First-principles data

Task: estimate the harmonic transition-state theory on RPBE//rev-vdW-DF2 result for the reaction Ru(Me-amd)2(CO)2* → Ru(CH3NC(CH3)NCH2)(Me-amd)(CO)2* + H* on Ru(0001) precovered with 10.1 H per nm² (1.59 nm² cell, Me-amd: N,N'-dimethylacetamidinate) (remark: a stray imaginary mode, so a lower structure may lie near; the search may have missed a lower arrangement of the layer; may be too fast, as any rise to the separated fragments isn't counted; the reactant is unbound in this method, so this means little).
Answer: log10 of the rate constant of the forward reaction in s⁻¹ at 200 °C 7.6, log10 of the rate constant of the forward reaction in s⁻¹ at 300 °C 8.7 and log10 of the rate constant of the forward reaction in s⁻¹ at 400 °C 9.4

Task: estimate the rev-vdW-DF2 result for an ordered monolayer of the phosphonic acid C6H6F9O3P (R-PO(OH)2 → RPO3H* + ½ H2, R = 1H,1H,2H,2H-perfluorohexyl) on clean silver (111) surface (1-molecule cell, 2.78 molecules/nm²) (remark: this kind of calculation missed its lab check; such changes were mostly too negative).
Answer: ΔΦ 1.05 eV

Q: What does PBE0-D3(BJ) on r2SCAN+rVV10 geometries give for the reaction Hf-O + HBr → Hf-Br + H-O of one molecule with one Hf-O bond in amorphous Hf2Si2O5N2 network (at one 2.05 Å bond picked for a low transition state, with the attacked Hf bonded to 4 O and 1 N, and the leaving O to 1 Si and 1 Hf at an angle of 139° to the bond) (remark: the same calculation in r2SCAN+rVV10 missed its lab check on reaction energies; a learned potential made the glass; other bonds change too; the search is unsure in glasses with a metal; the molecule splits at another bond first; the attacked bond doesn't fully break)?
A: The energy of reaction from the separated gas molecule and glass, negative when energetically favored is -1.32 eV.

Task: estimate the transition-state theory on HSE06-D3(BJ)//r2SCAN+rVV10 result for the reaction Ga-N-H* + TiCl4 → Ga-N-TiCl3* + HCl (next cycle's ligand exchange; following N-H* + GaMe3 → N-GaMe2* + CH4 and then N-GaMe2* + NH3 → N-GaMe(NH2)* + CH4 and then N-GaMe(NH2)* + NH3 → N-Ga(NH2)2* + CH4; the grafted Ga is bonded to one N and one NH2 of the surface) on β-Si3N4(0001) with 6.0 NH2 and 6.0 NH per nm² (1.50 nm² cell) (remark: r2SCAN+rVV10 missed its lab check on barriers; a higher saddle may lie on the way; the products lie above the transition state).
Answer: log10 of the rate constant (s⁻¹) for reaction from the adsorbed state at 100 °C 0.4, log10 of the rate constant (s⁻¹) for reaction from the adsorbed state at 200 °C 3.0, log10 of the rate constant (s⁻¹) for reaction from the adsorbed state at 300 °C 4.6 and log10 of the rate constant (s⁻¹) for reaction from the adsorbed state at 400 °C 5.7